{"compound": "ZrHfO4", "space_group": "Pc", "system": "Si–W complex (Si_Hf–W_Hf), polar orthorhombic phase, Hf and Zr in alternate (001) planes, charge +1, spin 1/2, about C1 symmetry, nucleus: Zr with 7 O at 2.05 to 2.26 Å, 3.38 Å from the atom with the most spin", "method": "HSE06 hybrid DFT", "remark": "hardly checked against measurements for such a metal; the isotropic part lacks core polarization", "axial ⁹¹Zr hyperfine coupling b (A∥ = a + 2b) [MHz]": 0.72}
{"compound": "aqueous cleavage of the Si-O bond of Si(CH=CH2)(CH3)2-OSiH3 (a cluster model of a silylated oxide or low-k film) by acid hydrolysis with H3O⁺", "system": "with 3 extra water molecules treated explicitly, 1 mol L⁻¹ etchant, direct pathway involving no adduct", "method": "r²SCAN-D4/SMD//B3LYP-D4", "remark": "this method missed its lab check; the change with temperature is unreliable; probably too high, as the hydronium must stay beside the bond", "log10 of the Eyring rate per bond in s⁻¹ (80 °C, 1 mol/L of etchant)": -2.9, "log10 of the Eyring rate per bond in s⁻¹ (160 °C, 1 mol/L of etchant)": -1.4}
{"compound": "a-InGaZnO4 at a low density of 5.24 g/cm³", "system": "O atom (of a hydroxyl; neighbours Ga at 1.86 Å (which has 4 O), Zn at 1.92 Å (4 O); H at 0.982 Å; 0.98 Å from the defect) at interstitial H (charge +1; as a hydroxyl; nearest metals Ga at 2.4 Å, Zn at 2.4 Å, In at 3.1 Å, Ga at 3.3 Å and Ga at 3.3 Å), convolved with a 1 eV broadening function, energies calibrated on the observed peak of ZnO", "method": "r²SCAN with half a core hole", "remark": "not checked against measurements; a learned potential made the glass", "peak cross-section of the O K-edge absorption (1st of 2 peaks) [Mb]": 1.66, "peak cross-section of the O K-edge absorption (2nd of 2 peaks) [Mb]": 0.45}
{"compound": "O vacancy with added F near the amorphous Al2O3/amorphous SiO2 interface", "system": "in the amorphous Al2O3, 0.5 Å away from interface 2", "method": "HSE06 hybrid DFT", "remark": "one site in one model; this method missed its lab check", "isotropic Al-27 hyperfine coupling of the atom with the most spin (charge state 0) [MHz]": 371.7}
{"compound": "alpha-Al2O3", "system": "C–F complex (C_O–F_O), charge 0, spin 1/2, about C1 symmetry, nucleus: C with 4 Al at 1.90 to 1.97 Å, part of the defect and with the most spin", "method": "PBEsol on HSE06 geometries", "isotropic ¹³C hyperfine coupling a [MHz]": 33.8, "axial ¹³C hyperfine coupling b (A∥ = a + 2b) [MHz]": 61.7, "net spin on the atom (in its Voronoi cell) [electrons]": 0.698}
{"compound": "SiO2 on Si3N4", "system": "N atom (bonded to 2 Si at 1.61 to 1.64 Å with an angle of 117°; 0.0 Å from the defect's centre; 4.4 Å into the amorphous Si3N4 from the interface) at an N dangling bond (backed by two Si) (charge -1; 4.4 Å into the amorphous Si3N4 from the interface) in a stack", "method": "r²SCAN ΔSCF on HSE06 geometries", "remark": "atoms' shifts narrowly missed their lab check; one small model of the interface", "core-level N 1s binding-energy shift (relative to the same atom without the defect) [eV]": -2.92}
{"compound": "Si–N bond cleavage by F⁻ in the silicon nitride cluster model Si(OH)3-NHSi(NH2)3 in aqueous solution", "system": "associative attack at 1 molar etchant, with 3 more water molecules included explicitly", "method": "ωB97M-V/C-PCM//B3LYP-D4", "remark": "this method missed its lab check; the change with temperature is unreliable; ωB97M-V's Si-N barriers are far below those from measured etch rates", "log10 of the Eyring rate per bond in s⁻¹ (80 °C, 1 mol/L of etchant)": 0.8}
{"compound": "Si(111), with one OH on each top Si atom", "system": "ordered monolayer of the aminosilane C10H17NSi (O-H* + R-SiMe2(NMe2) → O-SiMe2R* + HNMe2, R = phenyl), surface density 3.13 molecules per nm², 2 in each cell", "method": "rev-vdW-DF2", "remark": "this kind of calculation missed its lab check; includes a rearrangement of the surface", "monolayer thickness (from the uncoated surface's top atom to the molecules', not counting H) [Å]": 5.3}